{"formula": "orthorhombic CeZn₂", "sg": "Imma, orthorhombic", "xc": "r2SCAN", "imaginary dielectric function ε2 (interband only) at 0.5 eV": 62, "imaginary dielectric function ε2 (interband only) at 0.75 eV": 52, "imaginary dielectric function ε2 (interband only) at 1 eV": 40, "imaginary dielectric function ε2 (interband only) at 1.25 eV": 30, "imaginary dielectric function ε2 (interband only) at 1.5 eV": 27, "imaginary dielectric function ε2 (interband only) at 2 eV": 19}
{"formula": "PtCu15Zn4", "sg": "P4/mmm", "xc": "r2SCAN", "imaginary dielectric function ε2 (interband only) at 3 eV": 6.8, "imaginary dielectric function ε2 (interband only) at 5 eV": 6.3}
{"formula": "rhombohedral Y₈NiSe₄S₃", "sg": "R3̄m, rhombohedral", "xc": "r2SCAN", "imaginary dielectric function ε2 (interband only) at 3 eV": 4.3, "imaginary dielectric function ε2 (interband only) at 5 eV": 6.9}
{"formula": "LaY3Ag4", "sg": "P4/mmm", "xc": "r2SCAN", "imaginary dielectric function ε2 (interband only) at 3 eV": 6.4, "imaginary dielectric function ε2 (interband only) at 5 eV": 5.7}
{"formula": "monoclinic Hf₄Rh₅Ir", "sg": "C2/m, monoclinic", "xc": "r2SCAN", "imaginary dielectric function ε2 (interband only) at 3 eV": 17, "imaginary dielectric function ε2 (interband only) at 5 eV": 15}
{"formula": "Sc3Rh2Cu", "sg": "P4/mmm", "xc": "r2SCAN", "imaginary dielectric function ε2 (interband only) at 3 eV": 7.0, "imaginary dielectric function ε2 (interband only) at 5 eV": 12}
{"formula": "cubic AgInGa", "sg": "F4̄3m, cubic", "xc": "r2SCAN", "imaginary dielectric function ε2 (interband only) at 3 eV": 4.4, "imaginary dielectric function ε2 (interband only) at 5 eV": 3.0}
{"formula": "LaRhCuGaSn", "sg": "P4/nmm", "xc": "r2SCAN", "imaginary dielectric function ε2 (interband only) at 0.5 eV": 38, "imaginary dielectric function ε2 (interband only) at 0.75 eV": 35, "imaginary dielectric function ε2 (interband only) at 1 eV": 41, "imaginary dielectric function ε2 (interband only) at 1.25 eV": 29, "imaginary dielectric function ε2 (interband only) at 1.5 eV": 24, "imaginary dielectric function ε2 (interband only) at 2 eV": 19}